Simulation summary

RPBE//rev-vdW-DF2 run on AlI3* dissociation to AlI2* and I* on the Al/Co-terminated CoAl(110) surface at a preadsorbed CH2CHCH2 coverage of 3.3 nm⁻², slab cell with a surface area of 0.91 nm² (remark: the barrier may be too high, as the path starts above the reactants' lowest state; the saddle has no imaginary mode on a rigid slab) finished: energy of the transition state relative to the gas-phase reactant = 1.63 eV, energy of the transition state less that on the clean surface, both relative to the gas = 3.61 eV
LAK with a full core hole on r2SCAN geometries run on a-GaZnO (Ga:Zn = 1:1), O atom (neighbours Ga at 1.85 Å (which has 4 O), Ga at 1.86 Å (4 O), Zn at 2.10 Å (3 O); 3.36 Å from the defect) at an O vacancy (charge 0; the missing O was bonded to 2 Ga and 1 Zn; nearest metals Ga at 1.6 Å, Zn at 1.7 Å, Ga at 2.8 Å, Zn at 3.0 Å and Ga at 3.2 Å), spectral broadening 1 eV, measured ZnO peak used as the energy calibration standard (remark: not checked against measurements; a learned potential made the glass) finished: peak cross-section of the O K-edge absorption (1st of 2 peaks) = 1.08 Mb, peak cross-section of the O K-edge absorption (2nd of 2 peaks) = 0.44 Mb
r2SCAN-D4//ωB97X-D3(BJ) run on gas-phase protolysis TiCpCl3 + HCl → TiCl4 + CpH (remark: the same calculation in ωB97M-V missed its lab check on activation energies) finished: activation enthalpy at 298 K (from separated reactants, singlet path) = 113.6 kJ/mol
DFT-r2SCAN run on amorphous In-Zn oxide (In:Zn = 1:3), In atom (bonded to 5 O at 2.09 to 2.28 Å), defect-free, quenched sample 6 (remark: such values missed their lab check, which had only other elements; a learned potential made the glass) finished: quadrupole coupling C_Q of ¹¹⁵In = -154 MHz, field-gradient asymmetry η = 0.17
optB86b-vdW on r2SCAN geometries run on hexagonal Hf (space group P63/mmc, #194), interstitial iron diffusion (remark: not checked against measurements; activation energies built on it missed their lab check) finished: migration barrier (along [001]) = 0.19 eV, migration barrier (in all three dimensions) = 0.38 eV
HSE06 on r2SCAN geometries run on InGaZnO4 in the amorphous phase, O atom (bonded to 1 In and 2 Ga; 3.30 Å from the defect) at interstitial H (charge -1; as a hydroxyl; nearest metals Ga at 2.6 Å, Ga at 2.7 Å, In at 2.9 Å, Ga at 3.0 Å and Ga at 3.4 Å) (remark: such values missed their lab check; a learned potential made the glass; metals trap two of the electrons, and in HSE06 such forms are almost never as stable as charge +1; includes a lasting rearrangement of the glass) finished: quadrupole coupling C_Q of ¹⁷O = 5.46 MHz
RPBE on r2SCAN geometries run on cubic W (space group Pm-3n, #223), Zr_{W}, most stable of the symmetry-inequivalent sites (remark: not checked against measurements) finished: solution energy (against bulk Zr) = 0.36 eV
r2SCAN+rVV10 on rescaled r2SCAN geometries run on tetragonal tungsten silicide (WSi2) (space group I4/mmm, #139), P trapped at a vacancy of Si, P coordination: 5 W + 9 Si (remark: not checked against measurements) finished: binding energy of interstitial P to the vacancy (positive if they attract, without zero-point energy) = 8.26 eV, binding energy of interstitial P to the vacancy (positive if they attract, with zero-point energy from r2SCAN) = 8.28 eV
PBEsol on r2SCAN geometries run on NbSi2 (space group P6222), Ru on Nb's site (remark: not checked against measurements) finished: solution energy (against bulk Ru and bulk Nb) = 0.77 eV
ωB97M-V/SMD//B3LYP-D4 run on the aqueous cleavage of the Si-N bond of Si(NHSiH3)(NH2)2-NHSiH3 (a cluster model of silicon nitride) by H2PO4⁻, 3 further explicit waters, etchant at 1 mol/L, associative path (remark: this method missed its lab check; ωB97M-V's Si-N barriers are far below those from measured etch rates) finished: Gibbs energy barrier at 25 °C (largest rise from the reactants or any minimum reached first) = 32.6 kJ/mol, log10 of the Eyring rate per bond in s⁻¹ (25 °C, 1 mol/L of etchant) = 7.1, log10 of the second-order Eyring rate constant per bond in L mol⁻¹ s⁻¹ (25 °C, dilute limit) = 7.1
LDA on r2SCAN+rVV10 geometries run on free-standing (111) slab of polar orthorhombic (Pca21) HfO2 with 6 cation layers, P along [001], 1×2 supercell, 2 each of OH⁻ on the (+) polar surface and H⁺ on the (−) polar surface, Hf-site doping with 2 La plus 1 O vacancy per 90 Å² supercell, La in cation layer 1 counted from the (+) surface (remark: the same calculation in r2SCAN+rVV10 missed its lab check) finished: segregation energy from the film's middle (negative if favorable) = -2.239 eV per La
ωB97X-D3(BJ) run on the gas-phase oxidative addition IrCp + NH3 → IrH(NH2)Cp finished: activation entropy at 298 K and 1 bar (from separated reactants, singlet path) = -166.8 J/(mol K), zero-point contribution to the activation enthalpy (from separated reactants, singlet path) = 0.2 kJ/mol
DFT-HSE06 run on α-Al2O3 (space group R-3c), W on Al's site, net spin 0 μB at charge +3 and 1 μB at charge +2 (remark: a lower state was found) finished: mass-weighted displacement ΔQ between the charge states (+3/+2) = 1.21 amu^½ Å, largest displacement of an atom between the charge states (+3/+2) = 0.11 Å
PBEsol ΔSCF on r2SCAN+rVV10 geometries run on clean Ta(110), W atom (in C4O4W; bonded to 4 C, and to 2 Ta of the surface) of the adsorbed product of the step W(CO)5* → W(CO)4* + CO* (earlier: W(CO)6 dissociates at its bond to CO), at a coverage of 0.81/nm² (remark: its lab check passed, but had no case like this; its calibration, in a metal, may not carry over; the product may have lower forms; less sure for a transition metal in a compound) finished: core-level W 4f7/2 binding energy (from the Fermi level, calibrated to one measured line) = 31.22 eV
PBEsol on rescaled r2SCAN geometries run on cubic Mo (space group Im-3m, #229), Si-Cl pair (Si on Mo's site and Cl on Mo's site), supercell with 108 lattice sites (remark: not checked against measurements; may not be converged with the k-mesh; only an order of magnitude, with no vibrational entropy) finished: log10 of the equilibrium pairing constant (the pairs' concentration over the product of the lone atoms', all per host atom, in dilute solution at 100 °C) = 1.4, log10 of the equilibrium pairing constant (the pairs' concentration over the product of the lone atoms', all per host atom, in dilute solution at 400 °C) = 1.1
HSE06+rVV10 on r2SCAN+rVV10 geometries run on lone yttrium adatom on suspended monolayer 1H-MoSe2 with one Mo and three of its coordinating Se atoms missing, cut from the upper surface (remark: the same calculation in r2SCAN+rVV10 missed its lab check) finished: binding energy (at its deepest site, against the free atom, positive if bound) = 6.96 eV, energy relative to the free atom (at the transition state for passing through) = -6.46 eV, energy relative to an adatom on the pristine sheet (at its deepest site) = -4.88 eV, energy relative to an adatom on the pristine sheet (at the transition state for passing through) = -4.38 eV
PW6B95-D3(BJ)//ωB97X-D3(BJ) run on reaction of Ti(OH)2Br2 with H2O to form Ti(OH)3Br and HBr in the gas phase (remark: the same calculation in ωB97M-V missed its lab check on activation energies) finished: activation enthalpy at 298 K (from separated reactants, singlet path) = 25.2 kJ/mol
DFT-r2SCAN run on Si at the Σ13 (510)[001] symmetric tilt grain boundary in fcc Al, one solute atom per 1.22 nm² (remark: only its sign was checked against measurements) finished: Rice-Wang change in the work of separation per solute atom (negative if embrittling) (solute at its most stable site on either fracture surface) = -0.10 eV, change in the work of separation per area (solute at its most stable site on either fracture surface) = -0.01 J/m²
r2SCAN with HSE06 band edges run on MgZn3Se4 (space group P-43m), C on Se's site, an ordered alloy (remark: a charge may not be stable; the host's gap may be too narrow) finished: transition level above valence band (+3/+1) = 0.14 eV, transition level below conduction band (+3/+1) = 2.50 eV
HSE06 ΔSCF on r2SCAN+rVV10 geometries run on pristine wurtzite ZnO(10-10), surface Zn atom (bonded to 3 O, and to N of the adsorbate; 0.1 Å above the adsorbate-free surface's top heavy atom; one of 2 alike) beside the adsorbed product of the step Sn(NMe2)4 → Sn(NMe2)3* + NMe2*, at a coverage of 0.75/nm² (remark: its lab check passed, but had no case like this; the product may have lower forms) finished: core-level Zn 2p3/2 binding-energy shift (relative to the substrate's own line) = -0.08 eV
DFT-r2SCAN run on Si (Fd-3m) with Cd on 1.56% of the Si sites (7.7×10²⁰ cm⁻³), periodic array of neutral dopants, at the undoped r2SCAN lattice, site symmetry -43m (remark: not checked against measurements) finished: mean nearest-neighbor distance of Cd = 2.513 Å, displacement of Cd from the lattice site = 0.00 Å, magnetic moment per dopant = 0.54 μB, mean nearest-neighbor distance of the replaced atom in the undoped host = 2.357 Å
DFT-r2SCAN run on a-InZnO (In:Zn = 1:5), Zn atom (bonded to 3 O; to 4 O without the defect; 1.73 Å from the defect) at an O vacancy (charge 0; the missing O was bonded to 4 Zn; nearest metals Zn at 1.6 Å, Zn at 1.7 Å, Zn at 1.8 Å, Zn at 2.0 Å and Zn at 3.4 Å) (remark: such values missed their lab check; a learned potential made the glass; the sign means little, as η is near 1) finished: quadrupole coupling C_Q of ⁶⁷Zn = -16.1 MHz, field-gradient asymmetry η = 0.90
RPBE on rescaled r2SCAN geometries run on hexagonal Ti (space group P63/mmc, #194), He trapped at a vacancy (remark: not checked against measurements) finished: log10 of the vacancies per host atom needed to trap half of the He (100 °C) = -19.6, log10 of the vacancies per host atom needed to trap half of the He (400 °C) = -11.5, log10 of the vacancies per host atom needed to trap half of the He (800 °C) = -7.6
a mean-field microkinetic model on RPBE//rev-vdW-DF2 (worse than guessing on published processes) run on thermal ALD of Ru on Ru(10-15) from Ru(acac)2(CO)2, then H2, doses: 10 Pa for 2 s then 100 Pa for 10 s, with 5 s purges, acac: acetylacetonate (remark: this model missed its lab check; every site acts as a step edge in the model; the model has no sink for the precursor's carbon, so any that stays limits growth; no growth of Ru; that may be false, as this functional puts deposition too far uphill) finished: net Ru growth per cycle (200 °C) = 0.0094 atoms/nm², net Ru growth per cycle (300 °C) = 0.012 atoms/nm², net Ru growth per cycle (400 °C) = 0.0083 atoms/nm²